the gas-phase reaction Ga(OMe) → Ga + OMe | a collision-limit estimate on ωB97M(2)//PBE0-D3(BJ) (remark: not checked against measurements) | upper-limit estimate of log10(k∞ / s⁻¹) at T = 200 °C -28.6 | upper-limit estimate of log10(k∞ / s⁻¹) at T = 300 °C -20.8 | upper-limit estimate of log10(k∞ / s⁻¹) at T = 400 °C -15.3
gas-phase reaction CoCp(CO)(N2) → CoCp(N2) + CO | a collision-limit estimate on ωB97M(2)//PBE0-D3(BJ) (remark: not checked against measurements; far from the other functionals; a ground state's spin is unsure) | upper-limit estimate of log10(k∞ / s⁻¹) at T = 200 °C -10.8 | upper-limit estimate of log10(k∞ / s⁻¹) at T = 300 °C -5.7 | upper-limit estimate of log10(k∞ / s⁻¹) at T = 400 °C -2.1